Formula	Symmetry	Case	Method	Substitution energy [eV]
LaPtPdIn	P6̄m2	Au substitutional on Pt (Au_Pt), site fraction 1/8	SevenNet-0 (machine-learned potential)	0.42